Ca2ZnSn [P4/mmm], neutral Sn vacancy, 32-atom cell; optB88-vdW; density of states within about 0.4 eV of the Fermi level: 0.481 states/eV per atom
CaPt₃B [P3̄1m, no. 162], neutral Ca vacancy (14-fold site), simulation box of 30 atoms; HISS; density of states within about 0.4 eV of the Fermi level: 0.195 states/eV per atom
PdAu₇Ag₄ [P1̄, no. 2], neutral Au vacancy (site 3 of 4), simulation box of 24 atoms; r2SCAN+D3(BJ)-ATM; density of states within about 0.4 eV of the Fermi level: 0.278 states/eV per atom
Ta₂NbCN₂ [P3m1, no. 156], P atom occupying a N lattice site (next to 6 Ta), 1 in every 8 substituted; r2SCAN+rVV10; density of states within about 0.4 eV of the Fermi level: 0.413 states/eV per atom
Mo₂ReS₅Te [Cm, no. 8], Bi atom occupying a Te lattice site, 1 in every 4 substituted; r2SCAN+D3(BJ); density of states within about 0.4 eV of the Fermi level: 0.249 states/eV per atom
Mg₂Pd₃Sn₃ [P6₃/mcm, no. 193]; rMS-RPBEl; density of states within about 0.4 eV of the Fermi level: 0.332 states/eV per atom
Sr2CaPt7Si2 [C2/m], neutral Si vacancy, 36-atom cell; r²SCAN; density of states within about 0.4 eV of the Fermi level: 0.319 states/eV per atom
Mg₃PtPd₂Zn₃ [P6̄2m, no. 189], Cd atom occupying a Zn lattice site, 1 in every 9 substituted; BEEF-vdW; density of states within about 0.4 eV of the Fermi level: 0.347 states/eV per atom
Rh₂InP [Pmmn, no. 59]; r²SCAN; density of states within about 0.4 eV of the Fermi level: 0.311 states/eV per atom
NbSnS₃Se [P3m1, no. 156], Bi atom occupying a Sn lattice site (next to 6 S), 1 in every 6 substituted; optB88-vdW; density of states within about 0.4 eV of the Fermi level: 0.440 states/eV per atom
CoAgAl₂ [Cmme, no. 67]; WC; density of states within about 0.4 eV of the Fermi level: 0.199 states/eV per atom
Y₃TaPt₁₂ [P4/mmm, no. 123]; LDA; density of states within about 0.4 eV of the Fermi level: 0.471 states/eV per atom
ordered Zr₀.₅Ti₀.₅Se₂ [P2/m, no. 10], Bi atom occupying a Se lattice site (next to 2 Ti and 1 Zr), dopant: Bi, 25%; vdW-DF3-opt2; density of states within about 0.4 eV of the Fermi level: 0.565 states/eV per atom
AgCuPS₄ [I4̄, no. 82], Ge atom occupying a P lattice site, 1 in every 5 substituted; LDA; density of states within about 0.4 eV of the Fermi level: 0.605 states/eV per atom
Hf4N5 [I4/m], neutral N vacancy (4-fold site), 36-atom cell; r²SCAN; density of states within about 0.4 eV of the Fermi level: 0.236 states/eV per atom
ZrMoS₄ [P3̄m1, no. 164], N atom occupying a S lattice site (site 4 of 4), 1 in every 32 substituted; HSE; density of states within about 0.4 eV of the Fermi level: 0.126 states/eV per atom
Zr2Ir3Ni3 [Pmmm], Fe substituting for Ir (site 3 of 3), 16.7% Fe; PBEsol+SOC; density of states within about 0.4 eV of the Fermi level: 0.821 states/eV per atom; net spin moment of the cell: 3.595 μB; largest spin moment on one atom: 2.346 μB; largest orbital moment on one atom, in size: 0.110 μB
TaCo₆Al [P6̄m2, no. 187], neutral H interstitial defect, simulation box of 24 atoms; AM05; density of states within about 0.4 eV of the Fermi level: 1.236 states/eV per atom; spin polarisation near the Fermi level: -46.68 %; net spin moment of the cell: 15.88 μB; largest spin moment on one atom: 1.036 μB
Pt3CuAl2 [P4/mmm]; r2SCAN+SOC; density of states within about 0.4 eV of the Fermi level: 0.297 states/eV per atom
LaCu₂SnSb [Cmme, no. 67], Pd atom occupying a Cu lattice site (5-fold site), 1 in every 12 substituted; r²SCAN; density of states within about 0.4 eV of the Fermi level: 0.218 states/eV per atom
LaPt4Al3 [R-3m], Zn substituting for Al (8-fold site), 1 in 21; r2SCAN+SOC; density of states within about 0.4 eV of the Fermi level: 0.284 states/eV per atom
Mg₃AlB₈ [P6/mmm, no. 191], neutral Mg-on-Al antisite, simulation box of 48 atoms; GGA-PBEsol; density of states within about 0.4 eV of the Fermi level: 0.205 states/eV per atom
Pt₂NiAl₃ [R3m, no. 160], neutral Pt vacancy (next to 5 Al and 3 Ni), simulation box of 24 atoms; HSE; density of states within about 0.4 eV of the Fermi level: 0.393 states/eV per atom
Mg₂Au₃Ag₃ [Immm, no. 71]; r²SCAN; density of states within about 0.4 eV of the Fermi level: 0.264 states/eV per atom
Ag₆ZnSn₂ [Immm, no. 71]; r²SCAN; density of states within about 0.4 eV of the Fermi level: 0.318 states/eV per atom
UAs [Fm3̄m, no. 225], Si atom occupying an As lattice site, 1 in every 16 substituted; GGA-PBEsol; density of states within about 0.4 eV of the Fermi level: 2.840 states/eV per atom; spin polarisation near the Fermi level: 71.26 %; net spin moment of the cell: 35.19 μB; largest spin moment on one atom: 1.865 μB
ordered CaIr₂Ga₁.₅Al₀.₅ [P4̄m2, no. 115]; GAM; density of states within about 0.4 eV of the Fermi level: 0.410 states/eV per atom
Hf₃Zr₂C₃N₂ [P1, no. 1], neutral Hf-on-Zr antisite (site 1 of 2), simulation box of 30 atoms; GGA-PBEsol; density of states within about 0.4 eV of the Fermi level: 0.221 states/eV per atom
tetragonal Nb₄N₃, Ag atom occupying a Nb lattice site (5-fold site), 1 in every 20 substituted; GAM; density of states within about 0.4 eV of the Fermi level: 0.433 states/eV per atom
Ti₆CoSe₂ [P31m, no. 157], neutral Co-on-Ti antisite (12-fold site), simulation box of 27 atoms; r²SCAN; density of states within about 0.4 eV of the Fermi level: 0.754 states/eV per atom
Cr₂Ni₉Sn [P4/mmm, no. 123], neutral Ni vacancy (site 4 of 4), simulation box of 48 atoms; GGA-PBEsol; density of states within about 0.4 eV of the Fermi level: 1.115 states/eV per atom; spin polarisation near the Fermi level: 50.99 %; net spin moment of the cell: 16.04 μB; largest spin moment on one atom: 2.075 μB
Ni₃Sn [P6₃/mmc, no. 194]; LDA; density of states within about 0.4 eV of the Fermi level: 0.826 states/eV per atom